According to r²SCAN+rVV10 with HSE06 band edges, TlInS2 (10-10) [P6_3/mmc] on top of Ba3GeO (010) [Pnma] has a valence band lineup (film measured from the substrate) of -0.98 eV and a conduction band lineup (film measured from the substrate) of -0.78 eV.